- orthorhombic SrZnOS [Cmc2₁, No. 36]: r²SCAN Sr a-axis RMS displacement at 298 K 0.088 Å, b-axis RMS displacement of Sr at 298 K 0.108 Å, rms thermal displacement of Sr atoms parallel to c at 298 K 0.091 Å, Zn a-axis RMS displacement at 298 K 0.101 Å, b-axis RMS displacement of Zn at 298 K 0.094 Å, rms thermal displacement of Zn atoms parallel to c at 298 K 0.092 Å
- tetragonal TmOI [P4/nmm, No. 129]: r2SCAN+rVV10 rms thermal displacement of Tm atoms parallel to c at 298 K 0.093 Å, root-mean-square displacement of thulium perpendicular to the c axis at 298 K 0.070 Å, rms thermal displacement of O atoms parallel to c at 298 K 0.101 Å, root-mean-square displacement of oxygen perpendicular to the c axis at 298 K 0.072 Å, rms thermal displacement of I atoms parallel to c at 298 K 0.105 Å, root-mean-square displacement of iodine perpendicular to the c axis at 298 K 0.118 Å
- Zr2NiP [P21/m]: r²SCAN Zr a-axis RMS displacement at 298 K 0.062 Å, b-axis RMS displacement of Zr at 298 K 0.066 Å, rms thermal displacement of Zr atoms parallel to c at 298 K 0.064 Å, Ni a-axis RMS displacement at 298 K 0.072 Å, b-axis RMS displacement of Ni at 298 K 0.066 Å, rms thermal displacement of Ni atoms parallel to c at 298 K 0.075 Å
- YbCu4Al8 [I4/mmm]: r²SCAN rms thermal displacement of Yb atoms parallel to c at 298 K 0.074 Å, root-mean-square displacement of ytterbium perpendicular to the c axis at 298 K 0.070 Å, rms thermal displacement of Cu atoms parallel to c at 298 K 0.076 Å, root-mean-square displacement of copper perpendicular to the c axis at 298 K 0.086 Å, rms thermal displacement of Al atoms parallel to c at 298 K 0.084 Å, root-mean-square displacement of aluminum perpendicular to the c axis at 298 K 0.077 Å
- monoclinic Na₂Ca₃Si₃O₁₀ [C2/c, No. 15]: r²SCAN Si a-axis RMS displacement at 298 K 0.073 Å, b-axis RMS displacement of Si at 298 K 0.067 Å, rms thermal displacement of Si atoms parallel to c at 298 K 0.074 Å, O a-axis RMS displacement at 298 K 0.096 Å, b-axis RMS displacement of O at 298 K 0.085 Å, rms thermal displacement of O atoms parallel to c at 298 K 0.093 Å
- ScVO3 [Pnma]: r2SCAN+U Sc a-axis RMS displacement at 298 K 0.063 Å, b-axis RMS displacement of Sc at 298 K 0.080 Å, rms thermal displacement of Sc atoms parallel to c at 298 K 0.070 Å, V a-axis RMS displacement at 298 K 0.056 Å, b-axis RMS displacement of V at 298 K 0.060 Å, rms thermal displacement of V atoms parallel to c at 298 K 0.058 Å
- orthorhombic K₂Fe(SO₄)F₃ [Pbcn, No. 60]: r2SCAN+U K a-axis RMS displacement at 298 K 0.139 Å, b-axis RMS displacement of K at 298 K 0.155 Å, rms thermal displacement of K atoms parallel to c at 298 K 0.165 Å, Fe a-axis RMS displacement at 298 K 0.104 Å, b-axis RMS displacement of Fe at 298 K 0.108 Å, rms thermal displacement of Fe atoms parallel to c at 298 K 0.089 Å
- monoclinic Cu₂HgSnTeS₃ [Cm, No. 8]: r²SCAN S a-axis RMS displacement at 298 K 0.107 Å, b-axis RMS displacement of S at 298 K 0.111 Å, rms thermal displacement of S atoms parallel to c at 298 K 0.108 Å
- rhombohedral CoNi₄ [R3̄m, No. 166]: r²SCAN rms thermal displacement of Co atoms parallel to c at 298 K 0.065 Å, root-mean-square displacement of cobalt perpendicular to the c axis at 298 K 0.068 Å, rms thermal displacement of Ni atoms parallel to c at 298 K 0.066 Å, root-mean-square displacement of nickel perpendicular to the c axis at 298 K 0.066 Å
- rhombohedral La₃YO₆ [R3̄, No. 148]: r²SCAN rms thermal displacement of La atoms parallel to c at 298 K 0.075 Å, root-mean-square displacement of lanthanum perpendicular to the c axis at 298 K 0.069 Å, rms thermal displacement of Y atoms parallel to c at 298 K 0.073 Å, root-mean-square displacement of yttrium perpendicular to the c axis at 298 K 0.069 Å, rms thermal displacement of O atoms parallel to c at 298 K 0.093 Å, root-mean-square displacement of oxygen perpendicular to the c axis at 298 K 0.086 Å
- monoclinic MgB₂O₄ [C2/c, No. 15]: r²SCAN Mg a-axis RMS displacement at 298 K 0.069 Å, b-axis RMS displacement of Mg at 298 K 0.076 Å, rms thermal displacement of Mg atoms parallel to c at 298 K 0.066 Å, B a-axis RMS displacement at 298 K 0.063 Å, b-axis RMS displacement of B at 298 K 0.063 Å, rms thermal displacement of B atoms parallel to c at 298 K 0.057 Å
- orthorhombic BeSnN₂ [Pna2₁, No. 33]: r²SCAN Be a-axis RMS displacement at 298 K 0.075 Å, b-axis RMS displacement of Be at 298 K 0.070 Å, rms thermal displacement of Be atoms parallel to c at 298 K 0.071 Å, Sn a-axis RMS displacement at 298 K 0.057 Å, b-axis RMS displacement of Sn at 298 K 0.059 Å, rms thermal displacement of Sn atoms parallel to c at 298 K 0.060 Å
- SrCaS2 [P4/nmm]: r2SCAN+rVV10 rms thermal displacement of Sr atoms parallel to c at 298 K 0.090 Å, root-mean-square displacement of strontium perpendicular to the c axis at 298 K 0.083 Å, rms thermal displacement of Ca atoms parallel to c at 298 K 0.087 Å, root-mean-square displacement of calcium perpendicular to the c axis at 298 K 0.099 Å, rms thermal displacement of S atoms parallel to c at 298 K 0.089 Å, root-mean-square displacement of sulfur perpendicular to the c axis at 298 K 0.091 Å
- orthorhombic CsHBrCl [Ima2, No. 46]: r2SCAN+rVV10 Cs a-axis RMS displacement at 298 K 0.184 Å, b-axis RMS displacement of Cs at 298 K 0.218 Å, rms thermal displacement of Cs atoms parallel to c at 298 K 0.224 Å, H a-axis RMS displacement at 298 K 0.248 Å, b-axis RMS displacement of H at 298 K 0.235 Å, rms thermal displacement of H atoms parallel to c at 298 K 0.248 Å
- trigonal MgMnAsO₆ [P3̄1c, No. 163]: r2SCAN+U rms thermal displacement of O atoms parallel to c at 298 K 0.081 Å, root-mean-square displacement of oxygen perpendicular to the c axis at 298 K 0.072 Å
- rhombohedral LiDySe₂ [R3̄m, No. 166]: r²SCAN rms thermal displacement of Li atoms parallel to c at 298 K 0.187 Å, root-mean-square displacement of lithium perpendicular to the c axis at 298 K 0.208 Å, rms thermal displacement of Dy atoms parallel to c at 298 K 0.109 Å, root-mean-square displacement of dysprosium perpendicular to the c axis at 298 K 0.086 Å, rms thermal displacement of Se atoms parallel to c at 298 K 0.096 Å, root-mean-square displacement of selenium perpendicular to the c axis at 298 K 0.093 Å